DFT (r2SCAN) gives GdTb(PO4)2 [I-4m2, no. 119] a total magnetization excluding the 4f moments of terbium of 7 μB per formula unit and a magnetization excluding the Tb 4f moments of 0.56 T. DFT (r2SCAN) gives CeTb2N3 [P-3m1] a total magnetization excluding the 4f moments of terbium of 0.00 μB per formula unit. r2SCAN+rVV10 gives K4CeTb3S8 [R-3m, no. 166] a total magnetization excluding the 4f moments of terbium of 1 μB per formula unit and a magnetization excluding the Tb 4f moments of 0.028 T.